Calculated properties

formula	functional	remark	nearest-neighbour distance from adsorbate Mo to surface Mo [Å]	d_min(C–Mo), adsorbate C to surface Mo [Å]	d_min(H–Mo), adsorbate H to surface Mo [Å]	d_min(F–Mo), adsorbate F to surface Mo [Å]	adsorbate Mo–C bond length [Å]	adsorbate C–H bond length [Å]
Mo(C2H4)F5_ads on molybdenum (110)	rev-vdW-DF2	some starts fell apart, so it may be short-lived	2.64	2.20	2.01	2.08	2.68	1.16